{"compound": "ligand-exchange equilibrium [Ge(C2H3O2)(OH)4]⁻ + C2H4O2 ⇌ [Ge(C2H3O2)2(OH)3]⁻ + H2O in water", "system": "ligand, in any protonation state: acetate", "method": "r2SCAN-D4/SMD//B3LYP-D4 with no outer waters", "remark": "not checked against measurements, and ωB97M-V/SMD's mean absolute error on binding constants is 9.3 log units", "logarithmic equilibrium constant log K at 25 °C": -0.4}
{"compound": "ligand-exchange equilibrium [Ge(OH)5]⁻ + C6H5NO2 ⇌ [Ge(C6H4NO2)(OH)4]⁻ + H2O in water", "system": "ligand, in any protonation state: picolinate", "method": "r2SCAN-D4/SMD//B3LYP-D4 with no outer waters", "remark": "not checked against measurements, and ωB97M-V/SMD's mean absolute error on binding constants is 9.3 log units", "logarithmic equilibrium constant log K at 25 °C": 4.5}
{"compound": "aqueous-phase reaction [TiO(H2O)5]²⁺ + C7H6O3 → [Ti(C7H5O3)(OH)(H2O)3]²⁺ + 2 H2O", "system": "ligand, in any protonation state: salicylate", "method": "ωB97M-V/SMD//B3LYP-D4 with 12 explicit outer waters", "remark": "not checked against measurements, and ωB97M-V/SMD's mean absolute error on binding constants is 2.5 log units", "logarithmic equilibrium constant log K at 25 °C": 3.9, "standard reaction Gibbs energy at 25 °C [kJ/mol]": -22.3}
{"compound": "equilibrium [TaO(OH)4(H2O)]⁻ + C2H5NO2 ⇌ [TaO(C2H4NO2)(OH)3]⁻ + 2 H2O in aqueous solution", "system": "ligand, in any protonation state: acetohydroxamate", "method": "ωB97M-V/C-PCM//B3LYP-D4 with no outer waters", "remark": "not checked against measurements, and ωB97M-V/SMD's mean absolute error on binding constants is 9.3 log units", "logarithmic equilibrium constant log K at 25 °C": 8.3}
{"compound": "equilibrium [Ta(HPO4)(OH)4(H2O)]⁻ + H3PO4 ⇌ [Ta(HPO4)(H2PO4)(OH)3]⁻ + 2 H2O in aqueous solution", "system": "ligand, in any protonation state: phosphate", "method": "ωB97M-V/C-PCM//B3LYP-D4 with no outer waters", "remark": "not checked against measurements, and ωB97M-V/SMD's mean absolute error on binding constants is 9.3 log units", "logarithmic equilibrium constant log K at 25 °C": 10.2}
{"compound": "the aqueous equilibrium [TeO(OH)2(H2O)] + H4SiO4 ⇌ [Te(H3SiO4)(OH)3] + H2O", "system": "ligand, in any protonation state: silicate", "method": "PBE0-D3(BJ)/SMD//B3LYP-D4 with no outer waters", "remark": "not checked against measurements, and ωB97M-V/SMD's mean absolute error on binding constants is 9.3 log units", "logarithmic equilibrium constant log K at 25 °C": 0.8}
{"compound": "[TeO(OH)2(H2O)2](aq) + H2O2(aq) = [Te(HO2)(OH)3(H2O)](aq) + H2O", "system": "ligand, in any protonation state: peroxide", "method": "PBE0-D3(BJ)/SMD//B3LYP-D4 with 12 explicit outer waters", "remark": "not checked against measurements, and ωB97M-V/SMD's mean absolute error on binding constants is 2.5 log units", "logarithmic equilibrium constant log K at 25 °C": -1.0}
{"compound": "uptake of one C3H7NO3 molecule by [Zr(OH)4(H2O)2](aq) to produce [Zr(C3H6NO3)(OH)3(H2O)](aq) with loss of 2 H2O", "system": "ligand, in any protonation state: L-serinate", "method": "ωB97M-V/SMD//B3LYP-D4 with no outer waters", "remark": "not checked against measurements, and ωB97M-V/SMD's mean absolute error on binding constants is 9.3 log units", "logarithmic equilibrium constant log K at 25 °C": 6.5, "standard reaction Gibbs energy at 25 °C [kJ/mol]": -37.3}
{"compound": "[MoO(OH)3(H2O)](aq) + H3PO4 ⇌ [MoO(H2PO4)(OH)2(H2O)2](aq)", "system": "ligand, in any protonation state: phosphate", "method": "PBE0-D3(BJ)/SMD//B3LYP-D4 with no outer waters", "remark": "not checked against measurements, and ωB97M-V/SMD's mean absolute error on binding constants is 9.3 log units", "logarithmic equilibrium constant log K at 25 °C": 4.8}
{"compound": "the aqueous equilibrium [Zr(OH)2(H2O)6]²⁺ + C6H5NO2 ⇌ [Zr(C6H4NO2)(OH)(H2O)5]²⁺ + 2 H2O", "system": "ligand, in any protonation state: picolinate", "method": "PBE0-D3(BJ)/SMD//B3LYP-D4 with 12 explicit outer waters", "remark": "not checked against measurements, and ωB97M-V/SMD's mean absolute error on binding constants is 2.5 log units", "logarithmic equilibrium constant log K at 25 °C": 5.9}
{"compound": "reaction of [Pt(OH)4(H2O)2] with NO3⁻ and H⁺ in water to give [Pt(NO3)(OH)3(H2O)2] and H2O", "system": "ligand, in any protonation state: nitrate", "method": "r2SCAN-D4/SMD//B3LYP-D4 with no outer waters and a literature proton hydration energy", "remark": "not checked against measurements, and ωB97M-V/SMD's mean absolute error on binding constants is 9.3 log units", "logarithmic equilibrium constant log K at 25 °C": 5.5}
{"compound": "solution-phase reaction C2H4O2 + [Hf(C2H3O2)(OH)5]²⁻ → H2O + [Hf(C2H3O2)2(OH)4]²⁻ (solvent: water)", "system": "ligand, in any protonation state: acetate", "method": "ωB97M-V/SMD//B3LYP-D4 with no outer waters", "remark": "not checked against measurements, and ωB97M-V/SMD's mean absolute error on binding constants is 9.3 log units", "logarithmic equilibrium constant log K at 25 °C": 5.3, "standard reaction Gibbs energy at 25 °C [kJ/mol]": -30.2}
{"compound": "the aqueous equilibrium [Hf(OH)6]²⁻ + C6H6O3 ⇌ [Hf(C6H5O3)(OH)5]²⁻ + H2O", "system": "ligand, in any protonation state: maltolate", "method": "ωB97M-V/SMD//B3LYP-D4 with 12 explicit outer waters", "remark": "not checked against measurements, and ωB97M-V/SMD's mean absolute error on binding constants is 2.5 log units; a structure keeps a stray imaginary mode", "logarithmic equilibrium constant log K at 25 °C": 4.8, "standard reaction Gibbs energy at 25 °C [kJ/mol]": -27.5}
{"compound": "uptake of dissolved H4SiO4 by the aqueous [VO(H3SiO4)(OH)(H2O)3]⁺ cation to form [VO(H3SiO4)2(H2O)3]⁺ with loss of one H2O", "system": "ligand, in any protonation state: silicate", "method": "r2SCAN-D4/SMD//B3LYP-D4 with no outer waters", "remark": "not checked against measurements, and ωB97M-V/SMD's mean absolute error on binding constants is 9.3 log units", "logarithmic equilibrium constant log K at 25 °C": -0.3}
{"compound": "[As(C2H3O2)(OH)2](aq) + C2H4O2 ⇌ [As(C2H3O2)2(OH)(H2O)](aq)", "system": "ligand, in any protonation state: acetate", "method": "ωB97M-V/SMD//B3LYP-D4 with 12 explicit outer waters", "remark": "not checked against measurements, and ωB97M-V/SMD's mean absolute error on binding constants is 2.5 log units", "logarithmic equilibrium constant log K at 25 °C": -4.3, "standard reaction Gibbs energy at 25 °C [kJ/mol]": 24.5}
{"compound": "aqueous-phase reaction [Ti(C5H7O2)(OH)(H2O)3]²⁺ + C5H8O2 → [Ti(C5H7O2)2(H2O)2]²⁺ + 2 H2O", "system": "ligand, in any protonation state: acetylacetonate", "method": "PBE0-D3(BJ)/SMD//B3LYP-D4 with 12 explicit outer waters", "remark": "not checked against measurements, and ωB97M-V/SMD's mean absolute error on binding constants is 2.5 log units", "logarithmic equilibrium constant log K at 25 °C": 3.1}